LDA run on ordered Mg0.5Zn0.5O in P3m1, substitutional Sb on the Mg site (site 1 of 3), substitution level 1/9 finished: unit-cell edge length a = 3.265 Å, lattice parameter c = 15.44 Å, mean distance between the dopant and its 4 nearest neighbours = 2.190 Å, relative change in volume per atom = 3.583 %
PBEsol run on WTi4C5 in R-3m, P substituting for C (site 2 of 3), 20% P finished: unit-cell edge length a = 3.096 Å, lattice parameter c = 39.34 Å, mean distance between the dopant and its 6 nearest neighbours = 2.491 Å, relative change in volume per atom = 9.271 %
PBEsol run on K4CuAlF8 in C2/m, substitutional O on the F site (site 5 of 5), 12.5% O doping finished: unit-cell edge length a = 13.44 Å, lattice constant b = 3.785 Å, mean distance between the dopant and its 2 nearest neighbours = 1.892 Å, relative change in volume per atom = -6.407 %
PBE run on Ti2CN in R-3m, substitutional O on the C site, 14.3% O doping finished: unit-cell edge length a = 3.032 Å, lattice parameter c = 14.87 Å, mean distance between the dopant and its 6 nearest neighbours = 2.218 Å, relative change in volume per atom = -0.088 %
PBEsol run on Ba2SbTaO6 in P4/mmm finished: unit-cell edge length a = 4.187 Å, lattice parameter c = 8.500 Å, mass density = 7.505 g cm⁻³, mean nearest-neighbour (NN) spacing = 2.221 Å, mean interatomic distance between antimony and its 6 nearest neighbouring atoms = 2.166 Å
PBE+D3(BJ) run on ordered W0.5Mo0.5Se2 in P-6m2, substitutional Sb on the Mo site, (0001)-oriented, in-plane biaxial strain of -1.6%, 1 of 4 sites doped finished: unit-cell edge length a = 3.227 Å, lattice parameter c = 13.05 Å, mean distance between the dopant and its 6 nearest neighbours = 2.721 Å, relative change in volume per atom = 1.704 %
PBEsol run on C14 Be2Fe in P63/mmc finished: unit-cell edge length a = 4.134 Å, lattice parameter c = 6.725 Å, mass density = 4.930 g cm⁻³, mean nearest-neighbour (NN) spacing = 2.155 Å, smallest interatomic separation = 2.018 Å [expt.: a = 4.21, c = 6.83 Å (MgZn2 type (C14)), density 4.632 g/cm³ (X-ray density)]
PBE+D3(BJ) run on HfSnS4 in P2/m, biaxial ε_∥ = +1.5% in (100) ({0001} in hexagonal indices) finished: unit-cell edge length a = 5.723 Å, lattice constant b = 3.679 Å, lattice parameter c = 6.453 Å